DFT results

formula & space group & theory & remark & largest atomic moment [μB] & magnetisation [T] & size of the spin polarisation at Fermi level [%] & lead of parallel spins over the best other order [meV per magnetic atom] \\
\hline
Ca2Ni7Rh3 & P6/mmm & r2SCAN & the magnetic order is undecided & 0.66 & 0.00 & 0.00 & -2 \\